{"compound": "MgPt2Ga", "space_group": "P4/mmm", "system": "substitutional Ag impurity at the Pt site (Ag_Pt), 1 in 16", "method": "r²SCAN", "unit-cell parameter a [Å]": 4.073, "unit-cell parameter c [Å]": 3.629, "mean distance between the dopant and its 12 nearest neighbours [Å]": 2.807, "volumetric strain based on volume per atom [%]": 0.792}